{"formula": "amorphous In-Zn mixed oxide with a molar In-to-Zn ratio of 1:2", "case": "O atom (neighbours Zn at 1.92 Å (which has 4 O), Zn at 1.93 Å (4 O), In at 2.08 Å (6 O)), defect-free quenched configuration #4", "xc": "r2SCAN", "remark": "not checked against measurements; a learned potential made the glass", "initial-state O 1s core-level shift (CLS) from the mean O binding energy in the defect-free film [eV]": -0.52}
{"formula": "non-crystalline In–Ga–Zn oxide with [In]:[Ga]:[Zn] = 5:1:3", "case": "O atom (bonded to 2 In and 2 Zn; 2.75 Å from the defect) at an O vacancy holding one H (charge +1; as H on metal; the missing O was bonded to 2 In and 2 Zn; nearest metals In at 1.9 Å, Zn at 2.0 Å, Zn at 2.4 Å, In at 2.6 Å and Ga at 3.5 Å)", "xc": "r2SCAN", "remark": "not checked against measurements; a learned potential made the glass; without the cell's charged background, about 0.2 eV higher per unit of positive charge; with the core hole its sign may differ", "initial-state O 1s core-level shift (CLS) from the mean O binding energy in the defect-free film [eV]": 0.10, "O 1s BE shift (initial state only, same atom, defective minus pristine) [eV]": -0.33}
{"formula": "non-crystalline In–Ga–Zn oxide with [In]:[Ga]:[Zn] = 1:4:1", "case": "O atom (bonded to 1 In, 2 Ga and 1 Zn; 3.84 Å from the defect) at an O vacancy (charge +2; the missing O was bonded to 1 Ga and 2 Zn; nearest metals Ga at 2.2 Å, Zn at 2.4 Å, Zn at 2.6 Å, Ga at 3.2 Å and Ga at 3.5 Å)", "xc": "r2SCAN", "remark": "not checked against measurements; a learned potential made the glass; includes a lasting rearrangement of the glass; without the cell's charged background, about 0.2 eV higher per unit of positive charge; with the core hole its sign may differ", "initial-state O 1s core-level shift (CLS) from the mean O binding energy in the defect-free film [eV]": 0.22, "O 1s BE shift (initial state only, same atom, defective minus pristine) [eV]": -0.25}
{"formula": "amorphous In-Zn mixed oxide with a molar In-to-Zn ratio of 1:5", "case": "O atom (bonded to 1 In and 2 Zn; to 1 In and 3 Zn without the defect; 1.47 Å from the defect) at interstitial H (charge +1; as a hydroxyl; nearest metals Zn at 2.3 Å, Zn at 2.3 Å, Zn at 2.6 Å, Zn at 2.6 Å and Zn at 2.7 Å)", "xc": "r2SCAN", "remark": "not checked against measurements; a learned potential made the glass; without the cell's charged background, about 0.2 eV higher per unit of positive charge; with the core hole its sign may differ", "initial-state O 1s core-level shift (CLS) from the mean O binding energy in the defect-free film [eV]": -0.17, "O 1s BE shift (initial state only, same atom, defective minus pristine) [eV]": -0.14}
{"formula": "amorphous Ga-Zn mixed oxide with a molar Ga-to-Zn ratio of 1:5", "case": "O atom (bonded to 2 Ga and 1 Zn; 2.43 Å from the defect) at interstitial H (charge -1; as a hydroxyl; nearest metals Ga at 2.4 Å, Zn at 2.4 Å, Zn at 2.8 Å, Zn at 3.0 Å and Zn at 3.1 Å)", "xc": "r2SCAN", "remark": "not checked against measurements; a learned potential made the glass; metals trap two of the electrons, and in HSE06 such forms are almost never as stable as charge +1; includes a lasting rearrangement of the glass; without the cell's charged background, about 0.2 eV higher per unit of positive charge; with the core hole its sign may differ", "initial-state O 1s core-level shift (CLS) from the mean O binding energy in the defect-free film [eV]": -0.20, "O 1s BE shift (initial state only, same atom, defective minus pristine) [eV]": -0.21}
{"formula": "non-crystalline In–Ga–Zn oxide with [In]:[Ga]:[Zn] = 3:1:1", "case": "O atom (bonded to 3 In; 2.76 Å from the defect) at interstitial H (charge -1; as H on metal; nearest metals Zn at 1.6 Å, In at 1.9 Å, In at 2.3 Å, Zn at 3.0 Å and Zn at 3.5 Å)", "xc": "r2SCAN", "remark": "not checked against measurements; a learned potential made the glass; usually not the lowest form at this charge; without the cell's charged background, about 0.2 eV higher per unit of positive charge; with the core hole its sign may differ", "initial-state O 1s core-level shift (CLS) from the mean O binding energy in the defect-free film [eV]": -0.50, "O 1s BE shift (initial state only, same atom, defective minus pristine) [eV]": -0.01}
{"formula": "amorphous In-Ga mixed oxide with a molar In-to-Ga ratio of 2:1", "case": "O atom (neighbours Ga at 1.87 Å (which has 4 O), Ga at 1.92 Å (5 O), In at 2.10 Å (6 O); 2.48 Å from the defect) at an O vacancy (charge +2; the missing O was bonded to 1 In and 2 Ga; nearest metals Ga at 2.1 Å, In at 2.2 Å, Ga at 2.6 Å, Ga at 2.8 Å and In at 3.6 Å)", "xc": "r2SCAN", "remark": "not checked against measurements; a learned potential made the glass; includes a lasting rearrangement of the glass; without the cell's charged background, about 0.2 eV higher per unit of positive charge; with the core hole its sign may differ", "initial-state O 1s core-level shift (CLS) from the mean O binding energy in the defect-free film [eV]": 0.29, "O 1s BE shift (initial state only, same atom, defective minus pristine) [eV]": 0.76}
{"formula": "amorphous In-Ga mixed oxide with a molar In-to-Ga ratio of 1:5", "case": "O atom (bonded to 3 Ga; 2.23 Å from the defect) at interstitial H (charge -1; as a hydroxyl; nearest metals Ga at 2.5 Å, In at 2.7 Å, Ga at 2.7 Å, Ga at 2.9 Å and Ga at 2.9 Å)", "xc": "r2SCAN", "remark": "not checked against measurements; a learned potential made the glass; metals trap two of the electrons, and in HSE06 such forms are almost never as stable as charge +1; without the cell's charged background, about 0.2 eV higher per unit of positive charge; with the core hole its sign may differ", "initial-state O 1s core-level shift (CLS) from the mean O binding energy in the defect-free film [eV]": 0.18, "O 1s BE shift (initial state only, same atom, defective minus pristine) [eV]": 0.11}